{"formula": "VMnFe₄", "sg": "#186", "xc": "SevenNet-0 (machine-learned potential)", "modulus of rigidity (Hill average) [GPa]": 61.31, "Hill-averaged Young's modulus [GPa]": 162.6, "elastic tensor component C11 [GPa]": 263.3, "elastic tensor component C12 [GPa]": 109.2, "elastic tensor component C13 [GPa]": 98.60, "elastic tensor component C33 [GPa]": 263.7}
{"formula": "Sr₂TiPbO₆", "sg": "#123", "xc": "SevenNet-0 (machine-learned potential)", "modulus of rigidity (Hill average) [GPa]": 74.96, "Hill-averaged Young's modulus [GPa]": 188.7, "elastic tensor component C11 [GPa]": 249.0, "elastic tensor component C12 [GPa]": 67.99, "elastic tensor component C13 [GPa]": 70.29, "elastic tensor component C33 [GPa]": 257.1}